Simulation summary

Ac1 Br6 Rb3 [P21/c, #14] was studied in HSE06, where its computed band gap equals 5.70 eV.

Ca1 Hf1 N2 [R-3m, #166] was studied in HSE06, where its computed band gap equals 1.46 eV.